compound & system & theory & remark & intrinsic coercive field from the path's steepest slope (forward) [MV/cm] & intrinsic coercive field from the path's steepest slope (backward) [MV/cm] \\
\hline
HfO$_2$:Er (Pca2₁, 6.25% cation-site substitution, 1.56% of O sites vacant for charge balance) & zero stress, single Hf$_{30}$Er$_2$O$_{63}$ SQS, homogeneous polarization switching via the tetragonal phase & GGA-PBEsol & the same calculation in r2SCAN+rVV10 missed its lab check; the tetragonal structure is distorted; real films switch at far lower fields & 15.9 & 12.9 \\